First-principles data

When As on In's site near the interface of Al2O3 on In-terminated InAs(001) (6.8 Å into the InAs from interface 1, the upper cation-terminated (001) face of InAs against Al2O3, at a site bonded to 4 As) is calculated with HSE06 (remark: one site in one model; one charge is only metastable; this method missed its lab check), the defect level above the InAs VBM for a change of charge from +1 to 0 with atoms frozen in the initial-state geometry is 0.68 eV, the lattice relaxation energy following the vertical +1 → 0 transition is 0.16 eV, the defect level above the InAs VBM for a change of charge from 0 to +1 with atoms frozen in the initial-state geometry is 0.36 eV, the lattice relaxation energy following the vertical 0 → +1 transition is 0.17 eV and the ΔQ (+1/0) is 2.8 amu^½ Å.